Calculated properties

When neutral antisite zinc on the scandium sublattice (ZnSc) in AlB2-type ScZn2 (36 atoms per supercell) is calculated with DFT-LDA, the electronic DOS in a window of about ±0.4 eV centered on the Fermi energy is 0.629 states/eV per atom.